Calculated properties

According to scalar-relativistic r2SCAN, a single gas-phase pair of neutral Ge and In atoms (lowest electronic state found, unrestricted calculation) (remark: spin-contaminated, so the true ground state's may differ) has a difference between the numbers of majority- and minority-spin electrons at 0.35 Å of 1.
According to r2SCAN+rVV10, the reaction AlCl* + F* + HCl(g) → AlCl2* + HF(g) at a top Al atom (originally bonded to 5 F) on glassy AlF3 (1.39 nm² surface cell) (remark: not checked against measurements; one site of one small amorphous model) has a ligand-uptake reaction energy of 0.49 eV.
According to RPBE//rev-vdW-DF2, adsorbed CH2OH on Si-terminated tetragonal MoSi2(112) (remark: the same calculation in rev-vdW-DF2 missed its lab check) has a formation energy relative to CH4(g), H2O(g) and H2(g) of 1.14 eV.
According to HSE06-D3(BJ)//r2SCAN+rVV10, the etch step (*N)3SiF + H2O(g) → (*N)2SiF(OH) + *NH (H2O breaking the Si-N back bond) on a-Si3N4 with 4.3 NH2/nm² and 4.3 NH/nm² (at the Si atom initially bonded to one F (1.61 Å) and three N (1.74, 1.74, 1.75 Å), 1.74 Å bond cleaved, 1.16 nm² surface cell) (remark: not checked against measurements; one patch of a glass that a learned potential made; one site of one small amorphous model; the surface is metastable, as it has a lower form) has an energy change on adsorption of the intact reactant (negative if bound) of -0.58 eV.
At the PBE0-D3(BJ)//ωB97X-D3(BJ) level, gaseous Ir(O)H⁻ (doublet, anion of: hydridooxoiridium) shows a change in electronic energy from doublet to quartet of 0.47 eV.
According to r2SCAN+rVV10, the etch step (*C)3SiH + H2O(g) → (*C)3Si(OH) + H2(g) (H2O replacing H) on 4H-SiC(0001), with one H on each top Si atom (0.98 nm² cell) (remark: not checked against measurements; on the hexagonally stacked one of this polytype's two terraces) has an energy change on adsorption of the intact reactant (negative if bound) of -0.10 eV, a ΔE (separated reactants → separated products) of -0.97 eV, an adsorbed product complex energy with respect to the isolated reactants of -1.01 eV and an energy required to desorb the volatile reaction product of 0.04 eV.
At the r2SCAN+rVV10 level, the etch step *TiCl2 + *Cl → TiCl3(g) (the Ti is an adatom, and takes Cl from the terrace) on Ti(0001) with a terrace Cl coverage of 5.1 nm⁻² (1.19 nm² surface cell) (remark: not checked against measurements; a higher saddle may lie on the way; r2SCAN+rVV10's magnetism here may be an artefact; the open-shell product is less sure) shows an Ea,overall (largest rise from any state to a later one, incl. desorption) of 4.91 eV.
According to PBE0-D3(BJ)//ωB97X-D3(BJ), the electron-induced cleavage of a free CH2SH molecule into neutral CH2, the SH⁺ fragment ion and 2 outgoing electrons (parent molecule: sulfanylmethyl radical) (remark: not checked against measurements) has a 0 K thermochemical limit for the reaction of 14.22 eV.
At the B3LYP-D4/C-PCM with 12 explicit outer waters level, [WOF6]2− in water (pent. bipyramidal, mult. = 1) shows a d_avg(W–F) of 1.988 angstrom, a mean W–O(oxido) bond length of 1.711 angstrom, a count of donated hydrogen bonds to outer-sphere water of 0.00 and a number of hydrogen bonds accepted from outer-sphere water molecules of 8.
According to ωB97M-V//ωB97X-D3(BJ), dissociative ionization of gaseous SnHI2 into SnI2 + H⁺ + 2 e⁻ by electron impact (remark: not checked against measurements) has a 0 K thermochemical limit for the reaction of 14.70 eV.
According to ωB97M-V//ωB97X-D3(BJ), gaseous APTES (name: (3-aminopropyl)triethoxysilane) has a N 2p character of the orbital vacated on vertical ionization of 71 %, a C 2p character of the orbital vacated on vertical ionization of 15 %, a H 1s character of the orbital vacated on vertical ionization of 5 %, a N 2s character of the orbital vacated on vertical ionization of 4 % and a root-mean-square radius of the orbital emptied on vertical ionisation of 1.5 angstrom.
According to RPBE//rev-vdW-DF2, MoOCl* on the Mo/N-terminated β-Mo2N(001) surface (remark: the same calculation in rev-vdW-DF2 missed its lab check on binding energies) has a ΔG_ads (harmonic approximation, 200 °C, 10 Pa) of -2.93 eV, a ΔG_ads (harmonic approximation, 300 °C, 10 Pa) of -2.63 eV and a ΔG_ads (harmonic approximation, 400 °C, 10 Pa) of -2.33 eV.
According to r2SCAN+rVV10, the reaction Si-O + H2O → Si-OH + H-O of one molecule with one Si-O bond in Si4O5N2 glass (a single typical 1.62 Å bond between the attacked Si (bound to 4 O) and the leaving O (bound to 2 Si, bond angle 128°)) (remark: barely checked against measurements; a learned potential made the glass; probably about 0.2 eV too low, to judge by coupled cluster on molecules; the highest of 2 saddles) has an energy of the activated complex relative to the free gas and the bare glass of 1.59 eV and an activation energy relative to the molecule's lowest-energy state next to the bond of 2.10 eV.
According to ωB97M-V/SMD//B3LYP-D4, HF attack on cluster-modeled low-k organosilicate (Si(OSiH3)(OH)2-CH3) in water with Si-C bond rupture (extra explicit waters: 3, etchant: 1 M, mechanism: associative, path: alternative to the lowest found) (remark: this method missed its lab check) has a largest free energy barrier at 25 °C measured from the reactants or any preceding minimum of 165.8 kJ/mol.
According to DFT (PBEsol), polar orthorhombic Hf0.5Zr0.5O2 (space group 29) with a cation-site Sn fraction of 6.25% ((001) film with εxx = εyy = -2% in the film plane, one quasirandom Hf15Zr15Sn2O64 supercell, monodomain, index 1 for the long axis, index 3 for the polarization direction relative to fluorite) (remark: not checked against measurements) has an elastic constant C11 of 434 GPa, an elastic constant C22 of 391 GPa, an elastic constant C33 of 403 GPa, an elastic constant C23 of 147 GPa, an elastic constant C13 of 135 GPa and an elastic constant C12 of 193 GPa.
According to r2SCAN-D4/SMD//B3LYP-D4 with 12 explicit outer waters, the aqueous equilibrium [Y(H2O)8]³⁺ + Cl⁻ ⇌ [YCl(H2O)7]²⁺ + H2O (remark: the same calculation in ωB97M-V/SMD missed its lab check; the method's mean absolute error on like measurements is 1.9 log units; a species may have a lower form) has a log10 of the complex formation constant at 25 °C of -1.2.
According to r2SCAN-D4//ωB97X-D3(BJ), the gas-phase ion-pair formation e⁻ + Ir(O)H2 → IrH2⁺ + O⁻ + e⁻ (remark: not checked against measurements) has a 0 K thermochemical limit for the reaction of 12.27 eV.
At the optB88-vdW//rev-vdW-DF2 level, the reaction Al(N(CH3)2)(Cp)* → Al(N(CH3)2)* + (Cp)* on Al-terminated γ-TiAl(110) (remark: this method puts whole depositions too far uphill) shows a ΔE_rxn (species adsorbed separately) of 0.70 eV.
According to r2SCAN+rVV10 on rev-vdW-DF2 geometries, an ordered monolayer of the aminosilane C8H21NSi (O-H* + R-SiMe2(NMe2) → O-SiMe2R* + HNMe2, R = butyl) on hydroxylated α-Al2O3(0001), with 15.3 bridging OH per nm² (remark: not checked against measurements; a small difference, which magnifies errors) has an incremental reaction energy per added molecule (2.04 → 2.56 nm⁻², negative if exothermic) of -0.7 eV and an incremental reaction energy per added molecule (2.56 → 3.41 nm⁻², negative if exothermic) of 2.6 eV.
At the HSE06//r2SCAN+rVV10 level, the removal of one surface atom as CH2(g) on initially bare diamond(100), with symmetric dimers (2×1), after adsorbing 19.8 H per nm² (1.01 nm² cell) (remark: not checked against measurements; a rebuilt layer, which a real surface needn't reach; an upper bound; r2SCAN+rVV10's magnetism here may be an artefact) shows an E_rem, lowest value among the sites found, any ligands sourced from the surface of 6.20 eV.
According to r2SCAN+rVV10 on rescaled r2SCAN geometries, the bound F–vacancy pair, with the vacancy on the Ta site, in Ta2N in P-31m (fluorine with 3 Ta and 3 N in its coordination shell) (remark: not checked against measurements) has an interstitial F–vacancy binding energy without zero-point correction (positive = attractive) of 2.56 eV and a zero-point-corrected vacancy binding energy E_bind of interstitial F (ZPE from r2SCAN, positive when binding is favorable) of 2.58 eV.
At the HSE06-D3//r2SCAN+rVV10 level, fluorinated m-HfO2(-111) (18.3 F/nm²) with adsorbed Cl2 (adsorbed without dissociation, 0.76/nm²) (remark: not checked against measurements; the surface is metastable, as it has a lower form) shows an E_ads (negative for stable adsorption) of -0.37 eV.
According to rev-vdW-DF2//r2SCAN+rVV10, the reaction 2 As (top layer) → As2(g) + a dimer vacancy (desorption of a group V dimer) at the two atoms of one dimer (bare As and bare As) on clean Si(001)-2×1 (2.36 nm² cell) (remark: not checked against measurements; its electronic state is in doubt; no saddle was found) has an E_act of 4.93 eV.
At the r2SCAN molecular dynamics level, the recoil ejection of SiCl from the surface of Si(111), with one Cl on each top Si atom (kick 50° from the outward normal at a random open azimuth to the group SiCl as a whole, which has 3 Si-Si bonds to the surface and whose Si lies 2.06 Å below the highest atom, 1.15 nm² cell at 0 K, one trajectory after a recoil of 8.811 eV) shows a magnetisation integrated within the SiCl group's atomic spheres at t = 175.3 fs of 0.02 μB, a magnetisation integrated within the SiCl group's atomic spheres at t = 210.76 fs of 0.16 μB and a magnetisation integrated within the SiCl group's atomic spheres at t = 243.68 fs of 0.22 μB.
At the optB88-vdW//rev-vdW-DF2 level, MoO2(acac)2 adsorbed on Mo(110) precovered with 4.6 H per nm² (1.75 nm² cell, acac: acetylacetonate) (remark: the same calculation in rev-vdW-DF2 missed its lab check on clean surfaces; an adsorbed state may be short-lived) shows an adsorption energy (negative values indicate binding) of -5.79 eV and a weakening of adsorption relative to the clean surface (positive if weaker) of 0.16 eV.
According to HSE06 on r2SCAN geometries, a Zn atom (bonded to 5 O at 1.98 to 2.30 Å) in amorphous oxide of Ga and Zn in the atomic ratio 1:2 (quenched structure 1, no defects) (remark: such values missed their lab check; a learned potential made the glass; the sign means little, as η is near 1) has an electric quadrupole interaction constant C_Q(⁶⁷Zn) of -15.0 MHz.
According to binary-encounter-Bethe (BEB) theory on Hartree-Fock orbitals with an ωB97M-V threshold, gaseous AsO2Br (name: bromodioxoarsenic) (remark: not checked against measurements) has a maximum total electron-impact ionization cross section of 8.62 Å² and an electron energy at the ionization cross section maximum of 82 eV.
At the rev-vdW-DF2 level, the reaction PtCl2* + H* → PtCl* + HCl* on Si-terminated PtSi(011) (axes b < a < c) (remark: this method missed its lab check; the saddle is only one stage's, and another may be higher; DFT didn't follow the whole path) shows an activation barrier with respect to the separately adsorbed reactants of 1.50 eV.
According to ωB97M-V//ωB97X-D3(BJ), gaseous Co (name: cobalt atom) (remark: not checked against measurements) has an electron affinity E(optimized neutral) − E(optimized anion) of 1.00 eV.
According to r2SCAN-D4/SMD//B3LYP-D4, the aqueous SiF2O(SiH2O)2 + H3PO4 ring-opening reaction (Si–O scission at SiF2-O, cluster model of strained SiO2) (3 added explicit waters, c(etchant) = 1 mol/L, along the associative path) (remark: this method missed its lab check) has a ΔG of the reactant complex vs. separated reactants (25 °C) of 23.8 kJ/mol, a Gibbs free energy of the first intermediate (adduct) relative to the separated reactants at 25 °C of 31.1 kJ/mol, a Gibbs energy ΔG of transition state 2 (transfer of hydrogen) relative to the infinitely separated reactants at 25 °C of 34.8 kJ/mol, a second-intermediate free energy referenced to the free reactants (adduct, 25 °C) of 38.7 kJ/mol, a G(TS3, Si-O breaking) − ΣG(isolated reactants) at 25 °C of 42.3 kJ/mol and a product-complex free energy at 25 °C, referenced to the free reactants of 3.1 kJ/mol.
At the DD-PBE0 on r2SCAN+rVV10 geometries level, Ruddlesden-Popper Sr2TiO4 with 2 Ti replaced by Zr per 4 formula units (lowest-energy configuration found, relaxed to zero stress, space group P21/c) (remark: not checked against measurements) shows a calculated electronic band gap of 4.57 eV.
According to HSE06 on r2SCAN geometries, an O atom (bonded to 2 In and 2 Ga; 2.84 Å from the defect) at interstitial H (charge +1; as a hydroxyl; nearest metals Ga at 2.3 Å, Ga at 2.4 Å, Ga at 2.5 Å, In at 3.1 Å and In at 3.2 Å) in amorphous oxide of In and Ga in the atomic ratio 1:5 (remark: such values missed their lab check; a learned potential made the glass) has a ¹⁷O quadrupole coupling constant (C_Q) of 2.23 MHz.